First-principles data

At the r²SCAN level, LaNi4Ga (space group P-6m2) shows a density of states N(E) averaged over approximately EF ± 0.2 eV of 0.596 states/eV per atom.